- Co₂PdNi₄ (C2/m): PBE net spin moment 0.9 μ_B/atom
- GdYAl₂O₆ (R32): MACE-MPA-0 (machine-learned potential) formation enthalpy -3.4 eV/atom
- SiCO4, (010) film, about 8 Å thick (on the ordered crystal's own axes), with Te for the outermost O: PBE electron affinity χ 3.7 eV
- ordered Mg₀.₅Zn₀.₅Cl₂ (P2/m): PBE+D3(BJ) theoretical direct gap E_g,dir 4.465 eV